formula	space group	system	functional	remark	result
beta-aluminum titanate	-	Cr_Al center, 12.5% Cr	HSE	-	unit cell dimension a 3.618 angstrom; unit-cell parameter b 9.360 angstrom; length of lattice vector c 9.646 angstrom; ⟨d_NN⟩ (dopant site, 6-fold coordination) 1.969 angstrom; relative change in mean atomic volume 1.062 %
InGa4AlSb6	Pm	neutral Sb-on-Ga antisite (site 2 of 4), 24-atom cell, from the pure elements	LDA	doubtful: it includes the strain energy of another functional's geometry	E_form 1.3 eV
chalcopyrite AgAlSe2	-	Be atom occupying an Ag lattice site, 1 in 8	r²SCAN	-	unit cell dimension a 5.933 angstrom; length of lattice vector c 10.97 angstrom; ⟨d_NN⟩ (dopant site, 4-fold coordination) 2.321 angstrom; relative change in mean atomic volume -1.952 %
ScRh6As4	P-6m2	neutral V_Rh center (11-fold site), 33-atom cell, from the pure elements	rev-vdW-DF2	doubtful: it includes the strain energy of another functional's geometry	E_form 0.3 eV
Ta2NiGe	P2_1/m	(010) surface, 5.4 Å film	GGA-PBEsol	-	electronic density of states near the Fermi level (within about 0.2 eV) 0.620 states/eV per atom
AgSn5	Fmmm	neutral Ag_Sn center (site 2 of 3), 24-atom cell, Sn-rich	rev-vdW-DF2	doubtful: it includes the strain energy of another functional's geometry	E_form -0.9 eV
ZnBr2 (zinc bromide)	I-42d	Hg_Zn center, 1 in 10	r²SCAN	-	unit cell dimension a 5.829 angstrom; length of lattice vector c 10.79 angstrom; ⟨d_NN⟩ (dopant site, 4-fold coordination) 2.654 angstrom; relative change in mean atomic volume 1.530 %
Sc4AgCu2Ga	R-3m	(10-10) surface, 4.0 Å film	GGA-PBEsol	-	WF 3.4 eV
Mg3Cd2ZnS6	P3m1	neutral V_Zn center, 48-atom cell, from the pure elements	PET-OMat-S (machine-learned potential)	-	E_form 3.6 eV
FeGa5	I4/mcm	In_Ga center (2-fold site), 1 in 20	HSE	-	electronic density of states near the Fermi level (within about 0.4 eV) 0.296 states/eV per atom
KRhSe2	R3m	(11-20) surface, 5.7 Å film	HSE	-	E_vac − E_VBM 3.9 eV
Y2Sc2CSb2	I4/mmm	neutral V_C center, 35-atom cell, from the pure elements	HSE	doubtful: it includes the strain energy of another functional's geometry	E_form 1.9 eV
CaLaS2	P4/mmm	-	HSE	-	computed bandgap energy 0.0 eV
Li2PbGeCl6	R3	-	HSE	-	computed max. energy gap near E_F 4.744 eV; computed HOMO-LUMO gap 4.744 eV
GeO2	-	(001) film, about 10 Å thick, with S for the outermost O	GGA-PBEsol	-	mean nearest-neighbor separation 1.912 angstrom; z_max − z_min of the atomic positions 11.97 angstrom; nearest-neighbour separation between a substitutional atom and the host film 2.174 angstrom
CoNiCu6	R3m	(11-20) surface, 5.0 Å film	r²SCAN	-	E_surf 2.0 J/m^2
TiSnTaSe6	P3m1	I_Se center (site 6 of 6), 1 in 24	rVV10	-	electronic density of states near the Fermi level (within about 0.4 eV) 0.406 states/eV per atom
SrMg2Zn2In2	R-3m	(11-20) surface, 9.2 Å film	r²SCAN	-	mean nearest-neighbor separation 2.834 angstrom; slab thickness d between the centres of the outermost atoms 7.112 angstrom; shortest nearest-neighbor distance 2.563 angstrom
Mg3Ag2Al7	R-3m	neutral Al_Ag center, 48-atom cell, from the pure elements	PBEsol+D3(BJ)	doubtful: it includes the strain energy of another functional's geometry	E_form 0.7 eV
ordered MgHf0.25Zr0.75Ni2	I4/mmm	-	r²SCAN	-	crystallographic density D_x 7.069 g/cc; mean nearest-neighbor separation 2.676 angstrom; unit cell dimension a 8.866 angstrom; length of lattice vector c 6.090 angstrom; mean interatomic distance between zirconium and its 14 nearest neighbouring atoms 2.871 angstrom; mean interatomic distance between hafnium and its 14 nearest neighbouring atoms 2.856 angstrom
ordered Hf0.5Zr0.5TiCN	C2/m	-	HSE	-	computed bandgap energy 0.0 eV
CeIrSb	Pnma	neutral V_Ce center, 24-atom cell, from the pure elements	PET-OMat-S (machine-learned potential)	-	E_form 3.2 eV
Cs2AgPbCl6	Fm-3m	-	GGA-PBEsol	-	unit cell dimension a 10.60 angstrom; crystallographic density D_x 4.427 g/cc; mean nearest-neighbor separation 2.827 angstrom; mean interatomic distance between chlorine and its 2 nearest neighbouring atoms 2.650 angstrom
Cd7S4Se3	R3	P substituting for S (site 1 of 2), 1 in 8	r2SCAN+rVV10	doubtful	total magnetization of the cell 1 Bohr magnetons; largest atomic spin magnetic moment 0.152 Bohr magnetons